With PBEsol, we obtain for BaAlSiF (space group P4/nmm) a bulk modulus B0 of 54 GPa.
With SOGGA, we obtain for Ta2Pb (space group I4/mmm, #139) a bulk modulus B0 of 165 GPa.